First-principles data

formula  space group  system  method  remark  result  observed
α-Ge<sub>3</sub>N<sub>4</sub>  -  Si substitutional on Ge (Si<sub>Ge</sub>) (site 2 of 2), 1 in 12  hybrid DFT (HSE06)  -  calculated largest energy gap near the Fermi level 3.893 eV; calculated energy gap between occupied and unoccupied states 3.893 eV  -
rock-salt HfC  -  (001)-oriented surface, 7.0 Å film  RPBE  doubtful: it includes the strain energy of another functional's geometry  surface energy σ 1.68 J m⁻²  HfC (phase not stated): mean surface energy = 2.13 J/m² (1723 K, multiphase equilibrium)
SnZnO<sub>3</sub>  C2/m  (001)-oriented surface, 15.1 Å film  DFT-PBE  doubtful: it includes the strain energy of another functional's geometry  surface energy σ 0.83 J m⁻²  -
ZnCoO<sub>3</sub>  R-3  neutral Co on the Zn site (Co<sub>Zn</sub>), 40-atom cell, from the pure elements  SCAN  doubtful: it includes the strain energy of another functional's geometry  formation energy E<sub>f</sub> 0.32 eV  -
bulk Janus 3R-MoSSe  -  -  PBE+D3(BJ)  -  enthalpy of formation -0.84 eV/atom  -
Li2Mg  I4/mmm  -  DFT (r2SCAN)  doubtful: it includes the strain energy of another functional's geometry  mixing energy relative to Mg and Li in the P63/mmc structure -31.00 meV/atom  -
B2 AuZn  Pm-3m  (110) surface, 6.7 Å film  DFT-PBE  -  surface energy σ 0.72 J m⁻²  -
wurtzite SnC  -  (11-20)-oriented surface, 5.3 Å film, hydrogen-capped  PET-OMat-S (machine-learned potential)  -  surface energy referenced to the bulk and molecular H<sub>2</sub> -0.301 J m⁻²  -
NbTiZrN<sub>3</sub>  Imm2  neutral Ti monovacancy (V<sub>Ti</sub>), 30-atom cell  DFT-PBEsol  -  DOS within ~0.4 eV of E<sub>F</sub> 0.392 states/eV per atom  -
FeB-type HfSi  -  (100)-oriented surface, 10.3 Å film  RPBE  -  work function 2.21 eV  -
BiSbTe<sub>3</sub>  R3m  -  DFT (LDA)  doubtful: it includes the strain energy of another functional's geometry  enthalpy of formation -0.16 eV/atom  -
Cd2Zn3S5  R3m  (11-20) surface, 3.9 Å film  DFT-PBEsol  -  electron affinity 3.56 eV  -
Pb<sub>2</sub>SeS  P4/mmm  -  hybrid DFT (HSE06)  doubtful: it includes the strain energy of another functional's geometry  energy of mixing ΔE<sub>mix</sub> (reference states: PbS and PbSe, both in space group Fm-3m) 11.68 meV/atom  -
Rh  Fm-3m  (001)-oriented surface, 23.0 Å film  MEAM (force field)  -  surface energy σ 2.91 J m⁻²  -
Al<sub>3</sub>GaSc<sub>2</sub>N<sub>6</sub>  C2/m  -  WC  doubtful  conduction-band effective mass 0.47 m0  -
MgSiAs2  R-3m  neutral Li interstitial, 52-atom cell, from the pure elements  DFT-PBEsol  -  formation energy E<sub>f</sub> -0.10 eV  -
Bi<sub>3</sub>SbTe<sub>6</sub>  Pm  freestanding sheet, 2 layers  PBE+D3(BJ)  doubtful  electron affinity 4.36 eV  -
AlGaLi<sub>2</sub>O<sub>4</sub>  C2/m  neutral Al monovacancy (V<sub>Al</sub>), 32-atom cell, from the pure elements  DFT-PBEsol  -  formation energy E<sub>f</sub> 11.85 eV  -
ScInSi2O7  C2  N substituting for O (site 3 of 4), 1 in 21  SCAN  -  total spin moment m<sub>s</sub> of the cell 1 μB; maximum local spin moment 0.571 μB  -
TiGeSi  Fdd2  Al substituting for Si, 1 in 12  DFT (r2SCAN)  -  DOS within ~0.4 eV of E<sub>F</sub> 0.355 states/eV per atom  -
4H-SiC  P6<sub>3</sub>mc  N substitutional on C (N<sub>C</sub>) (site 2 of 2), 6.25% N  PBE+D3(BJ)  doubtful  total spin moment m<sub>s</sub> of the cell 0.186 μB; maximum local spin moment 0.011 μB  -
InGaSb2  P3m1  (11-20) surface, 8.9 Å film  r2SCAN+rVV10  doubtful: it includes the strain energy of another functional's geometry  surface energy σ 0.50 J m⁻²  -
Pb<sub>2</sub>Cu<sub>4</sub>Zr<sub>3</sub>  P-62m  -  SevenNet-l3i5 (machine-learned potential)  -  volume 18.7 Å^3/atom  -
ZrHf<sub>2</sub>Se<sub>6</sub>  C2/m  freestanding sheet, 2 layers  DFT (LDA)  -  ionization potential (IP) 5.65 eV  -